First-principles data

| compound | space group | theory | remark | top zone-centre optical mode [cm-1] |
|---|---|---|---|---|
| SmNa3Br6 | R-3 | r2SCAN+rVV10 | without LO-TO splitting | 181 |
| Sr3NiTa2O9 | P-3m1 | r2SCAN+U | without LO-TO splitting | 878 |
| Ag2NiCr2Se6 | C2/m | r²SCAN | without LO-TO splitting | 282 |
| RuCaO4 | P-1 | r²SCAN | without LO-TO splitting | 840 |
| LuO2H2Cl | Pnma | r2SCAN+rVV10 | without LO-TO splitting | 3707 |
| RhAgS2 | P2_1/m | r²SCAN | without LO-TO splitting | 397 |
| Cs2S | P63/mmc | r2SCAN+rVV10 | has imaginary modes; without LO-TO splitting | 159 |
| Bi3AsSe3 | P2_1/m | r2SCAN+rVV10 | without LO-TO splitting | 180 |
| SnBe2SiAs4 | I-4 | r²SCAN | without LO-TO splitting | 546 |
| NbCuF6 | R-3 | r²SCAN | without LO-TO splitting | 608 |
| Cu3Ag3P2S8 | P1 | r²SCAN | without LO-TO splitting | 513 |
| CuFeAlO4 | P4122 | r2SCAN+U | without LO-TO splitting | 694 |
| InMnTeO6 | Pc | r2SCAN+U | without LO-TO splitting | 770 |
| In2Te3 | Cc | r2SCAN+rVV10 | without LO-TO splitting | 191 |
| Bi2AgF8 | C2/m | r²SCAN | without LO-TO splitting | 417 |
| NiDySb2 | P4/nmm | r²SCAN | has imaginary modes; without LO-TO splitting | 210 |
| CdBeO2 | I-42d | r²SCAN | without LO-TO splitting | 700 |
| Sm2SiO4Se | Pbcm | r²SCAN | without LO-TO splitting | 967 |
| SnGaAsO6 | P-31c | r²SCAN | without LO-TO splitting | 758 |
| NbN2F5 | Imm2 | r2SCAN+rVV10 | without LO-TO splitting | 2416 |
| Be2GeSiP4 | I-4 | r²SCAN | without LO-TO splitting | 601 |
| V6BaO11 | Cmcm | r2SCAN+U | without LO-TO splitting | 719 |
| LiSm2OsO6 | P21/c | r²SCAN | without LO-TO splitting | 709 |
| MoCoBa2O6 | Fm-3m | r2SCAN+U | without LO-TO splitting | 773 |